Calculated properties

Li2Sb2Se3S (P1), neutral N interstitial, 32-atom cell, from the pure elements by PBEsol -> E_f 1.81 eV
SrCaC2O6 (Pmc21), neutral Ca vacancy, 40-atom cell, from the pure elements by PBE -> E_f 8.83 eV
Zr2CS MAX phase, neutral interstitial S, 32-atom supercell, elemental reference states by LDA (remark: doubtful: it includes the strain energy of another functional's geometry) -> E_f 3.65 eV
Hf3ZrO8 (P1), neutral Hf vacancy (site 1 of 3), 24-atom cell, from the pure elements by LDA (remark: doubtful: it includes the strain energy of another functional's geometry) -> E_f 17.20 eV
Ag1 La1 O2 (#166), neutral interstitial O, 28-atom supercell, elemental reference states by PBE -> E_f 0.81 eV
CdZnO2 (P3m1), neutral O vacancy (next to 3 Cd and 1 Zn), 36-atom cell, from the pure elements by PBE -> E_f 1.98 eV
Bi2InSbTe3Se3, neutral Se-on-Te antisite (next to 1 Bi and 2 In) in a sheet, 20-atom cell, from the pure elements by SevenNet-l3i5 (machine-learned potential) -> E_f -0.32 eV
HfTiGe2O8 (Immm), neutral O vacancy (next to 2 Ge and 1 Ti), 36-atom cell, from the pure elements by r2SCAN (remark: doubtful) -> E_f 4.60 eV
PtPdSi (P31m), neutral Pd vacancy, 27-atom cell, from the pure elements by LDA (remark: doubtful: it includes the strain energy of another functional's geometry) -> E_f 1.74 eV
Al1 Ga1 N2 (#8), neutral Ga vacancy, -1% biaxial (11-20) strain, 32-atom supercell, elemental reference states by PBEsol -> E_f 7.68 eV
C2 Hf1 Si1 (#186), neutral Si antisite on the C site (next to 1 Hf and 3 Si), 32-atom supercell, elemental reference states by r2SCAN (remark: doubtful: it includes the strain energy of another functional's geometry) -> E_f 1.18 eV
As1 Sb1 Se3 (#62), neutral Se antisite on the Sb site, 40-atom supercell, elemental reference states by r2SCAN+rVV10 (remark: doubtful: it includes the strain energy of another functional's geometry) -> E_f 1.68 eV